Q: What does GGA-PBEsol give for HfZrO4 (P21)?
A: The shortest interatomic distance involving Zr is 2.046 angstrom.